DFT results

Formula & Space group & Case & Functional & Remark & Net spin moment of the cell [μB] & Largest spin moment on one atom [μB] \\
\hline
HfSSe & - & neutral point defect V_Se in a sheet, supercell of 36 atoms & PBEsol & doubtful & 0.470 & 0.028 \\
orthorhombic Ti2Ba3O7 & Fmm2 & point defect H_O (site 3 of 3), 1 out of 14 & PBE & doubtful: the moment doesn't fit the electron count, so bands are partly filled on this k-mesh & 0.712 & 0.164 \\